First-principles data

1. (44-5)/(-2-27) asymmetric tilt interface between two fcc Rh grains in the Σ3 misorientation about [1-10]: r²SCAN shortest Rh-Rh distance 2.54 Å